Computed values

At the ωB97M-V/SMD//B3LYP-D4 with 12 explicit outer waters level, [Mo(H₂O)₆]³⁺(aq) + Cl⁻(aq) ⇌ [MoCl(H₂O)₅]²⁺(aq) + H₂O (remark: this method missed its lab check; the method's mean absolute error on like measurements is 1.8 log units) shows a log10 of the binding constant at 25 °C of 2.4 and a standard Gibbs energy of reaction at 25 °C of -13.5 kJ/mol.
According to r2SCAN+rVV10, the band of the antisymmetric Hf-O stretch of O bonded to C and two Hf (mixed with the skeletal bend at Hf bonded to seven O; one mode per cell) at the reacting site after the step O-H* + Hf(OMe)4 → O-Hf(OMe)3* + MeOH on hydroxylated monoclinic HfO2(-111), with 2.3 terminal OH and 2.3 bridging OH per nm² (1.3 nm² cell) (remark: such values missed their lab check in r2SCAN+rVV10; the product may have lower forms; less sure, as it couples to atoms that were held) has a harmonic wavenumber of 483 cm-1 and a harmonic wavenumber with D in place of H of 467 cm-1.
According to rev-vdW-DF2, the decomposition CH₃CHCH₃* → CH₃CCH₃* + H* over Al-terminated γ-TiAl(110) has a C-H distance in the transition state (breaking bond) of 1.74 Å, a magnitude of the transition state's imaginary frequency (rigid slab) of 841 cm-1, a net Bader charge on the adsorbate in the transition state of -1.27 e and a zero-point correction to the forward barrier of -0.21 eV.
According to r2SCAN+rVV10, the reaction N(surface) + 3/2 F2(g) → 3 F(surface) + 1/2 N2(g) on initially clean (100) surface of TiN after 1.4 N per nm² have each been replaced by 3 F (A = 0.71 nm² per surface cell) (remark: not checked against measurements) has a mean reaction energy (from zero up to this coverage) of -11.01 eV.
At the PBE0-D3(BJ)//ωB97X-D3(BJ) level, the polar dissociation of an isolated OsOCl₃ molecule to OsOCl₂⁺ and Cl⁻ by electron impact (remark: not checked against measurements) shows a thermochemical threshold energy at 0 K of 8.23 eV.
According to DD-RSH-CAM, copper at an interstitial site in cubic SrTiO₃ [No. 221] has a distance from the Cu atom to its nearest neighbour, O (charge +3) of 1.79 Å, a distance from the Cu atom to its nearest neighbour, O (charge +2) of 1.90 Å and a distance from the Cu atom to its nearest neighbour, O (charge +1) of 2.03 Å.
At the harmonic transition-state theory on optB88-vdW//rev-vdW-DF2 level, the reaction NH₃* + F* → NH₂* + HF* on Mo(321) precovered with 7.2 F per nm² (lateral cell area: 1.11 nm²) (remark: the same calculation in rev-vdW-DF2 missed its lab check on clean surfaces' barriers) shows a log10 of the forward rate constant in s⁻¹ (200 °C, per site at unit coverages) of -1.5, a log10 of the forward rate constant in s⁻¹ (300 °C, per site at unit coverages) of 0.9 and a log10 of the forward rate constant in s⁻¹ (400 °C, per site at unit coverages) of 2.6.
At the GGA-PBEsol level, the band of the Si-N stretch of N bonded to two C and Si (mixed with the motion of the slab's own bonds; one mode per cell) at the reacting site after the step Hf(NEtMe)4 → Hf(NEtMe)3* + NEtMe* on clean Si(100)-p(2×2) with buckled dimers (A_cell = 1.2 nm²) (remark: not checked against measurements; the product may have lower forms) shows an infrared intensity (per cell, field normal to the surface) of 3.0 km/mol.
At the ωB97M-V//r2SCAN+rVV10 level, RuCp2 adsorbed on amorphous InGaZnO4 with 6.9 OH per nm² (coverage 0.86 per nm², intact) (remark: not checked against measurements; one small patch, and a learned potential made the glass; the surface is metastable, as it has a lower form) shows an adsorption energy (negative if bound) of -1.01 eV.
At the rev-vdW-DF2//r2SCAN+rVV10 level, the reaction SiHCl3(g) → SiHCl2* + Cl* (dissociative adsorption; SiHCl2 goes to the Ge atom and Cl to the Si atom) at two neighbouring rebonded atoms at a step's foot (bare Si and bare Ge) on otherwise H-covered Si(001)-2×1 with rebonded SB steps (4.73 nm² cell) (remark: r2SCAN+rVV10 missed its lab check on barriers) shows an activation barrier (from the adsorbed state) of 0.25 eV, a transition-state energy (relative to the separated reactants) of -0.38 eV, a reverse barrier of 1.89 eV and an overall barrier (largest rise from any state to a later one) of 0.25 eV.
According to r2SCAN ΔSCF on r2SCAN+rVV10 geometries, an S atom (in a molecule with no bond to the surface; bonded to 3 O and C) of intact adsorbed MeSO3H on amorphous SiO2 with 4.1 Si-CH3 per nm² (coverage 0.69 per nm²) (remark: its lab check passed, but had no case like this; one small patch, and a learned potential made the glass) has a core-level S 2p3/2 binding energy (from the vacuum level of the adsorbate-free surface, calibrated to one measured line) of 173.26 eV.
At the DD-RSH-CAM level, C on Al's site in AlSb [F-43m] (remark: spin-orbit coupling matters here, and is left out; this method missed its lab check) shows a transition level above valence band (+1/0) of 0.68 eV, a transition level below conduction band (+1/0) of 1.11 eV, a transition level above valence band (0/-1) of 1.06 eV and a transition level below conduction band (0/-1) of 0.73 eV.
At the r2SCAN-D4//PBE0-D3(BJ) level, the gas-phase reaction GaMe2Et → GaMeEt + Me (remark: not checked against measurements) shows a bond dissociation enthalpy at 298 K of 291.4 kJ/mol.
At the ωB97M-V/SMD//B3LYP-D4 level, the first transition structure for H₃O⁺-assisted scission of the Si-O bond of SiF₃-OSi(OH)F₂, a molecular model of SiO₂, by HF in water (3 further explicit waters, etchant at 1 mol/L, its parts already together, associative path; at this point: Si-F forms) shows a Si-O Wiberg bond order (bond to the leaving group) of 0.72, an intrinsic atomic orbital charge on the central Si of 2.12 e, an intrinsic atomic orbital charge on the leaving O of -1.02 e and a Si-F Wiberg bond order (forming bond) of 0.17.
According to HSE, an adatom of Si on free-standing monolayer 2H-MoTe2 (remark: the same atoms are lower as another defect; such sites, shapes and spins missed their lab check) has a Bader charge of the Si atom (charge +1) of 0.51 e, a net spin moment (charge 0) of 2 μB, a distance from the Si atom to its nearest neighbour, Te (charge 0) of 2.55 Å, a height of the Si atom above the sheet's outer atomic plane (charge 0) of 2.47 Å, a Bader charge of the Si atom (charge 0) of 0.15 e and a distance from the Si atom to its nearest neighbour, Te (charge -1) of 2.60 Å.
According to rev-vdW-DF2, Cu2 adsorbed on single-layer 1T-PtSe₂ (unreacted with the surface) (remark: the same calculation in r2SCAN+rVV10 missed its lab check) has an energy of the heaped or upright form less the flat-lying form of 0.29 eV.
According to PBE0-D4//rev-vdW-DF2, gaseous LiC4H9O in the saturated vapor over solid Li8(OtBu)8 (molecular solid crystallizing in I4̄, primitive cell containing 1 formula unit) (remark: the same calculation in rev-vdW-DF2 missed its lab check on differences between like compounds; melting and decomposition are ignored; this method overstates metal-organics' vapor pressures, on average over tenfold; the crystal's structure is less sure, from a coarse mesh) has a mole fraction (at the temperature where the vapor pressure is 1 Torr) of 5.9e-15.
At the optB88-vdW//rev-vdW-DF2 level, Co* on Si-terminated CoSi₂(111) (* = surface-bound atom) (remark: the same calculation in rev-vdW-DF2 missed its lab check) shows a formation energy (against Co(s)) of -0.21 eV.
According to rev-vdW-DF2, the reaction IrCp(CO)2(g) + 2 Al(C2H5)3(g) → IrAl(s) + AlCp(g) + 3 C2H4(g) + 3 C2H6(g) + 2 CO(g) (remark: this method missed its lab check, putting depositions too far uphill) has an electronic reaction energy of 0.43 eV, a reaction free energy with each gas at 1 bar (200 °C) of -3.48 eV, a reaction free energy with each gas at 1 bar (300 °C) of -4.24 eV and a reaction free energy with each gas at 1 bar (400 °C) of -4.97 eV.
At the r²SCAN level, an O atom (bonded to 4 In at 2.10 to 2.27 Å) in amorphous indium gallium zinc oxide with an atomic ratio of In:Ga:Zn = 10:1:1 (melt-quench model no. 2, without defects) (remark: such values missed their lab check; a learned potential made the glass) shows a quadrupole coupling C_Q of ¹⁷O of -2.40 MHz and a field-gradient asymmetry η of 0.15.
At the optB88-vdW//rev-vdW-DF2 level, surface decomposition of CH₂C(CH₂)NH* to CH₂C(CH₂)N* + H* on the Al termination of θ-CuAl₂(001) (remark: not checked against measurements; the surface itself rearranges) shows a reaction energy (each species adsorbed separately) of -0.17 eV.
According to r²SCAN, an O atom (bonded to 1 In, 1 Ga and 1 Zn at 1.87 to 2.14 Å) in amorphous indium gallium zinc oxide with an atomic ratio of In:Ga:Zn = 1:4:1 (melt-quench model no. 1, without defects) (remark: such values missed their lab check; a learned potential made the glass) has a quadrupole coupling C_Q of ¹⁷O of 5.01 MHz and a field-gradient asymmetry η of 0.58.
According to r2SCAN+rVV10, a single Cu adatom on Pd(100) (remark: this method missed its lab check on barriers; the slab's magnetism may be an artefact) has a hopping diffusion barrier in the easiest direction of 0.745 eV and a barrier for exchange with a surface atom of 0.861 eV.
At the PBEsol on HSE06 geometries level, a native silicon interstitial in 3C-SiC [No. 216] (3C polytype, charge +1, spin 1/2, about Cs symmetry, nucleus: C with 4 Si at 1.75 to 1.93 Å, 1.75 Å from the atom with the most spin) (remark: this charge is never the stable one; the state is in doubt) shows an isotropic ¹³C hyperfine coupling a of 8.18 MHz, an axial ¹³C hyperfine coupling b (A∥ = a + 2b) of 2.29 MHz and a net spin on the atom (in its Voronoi cell) of 0.023 electrons.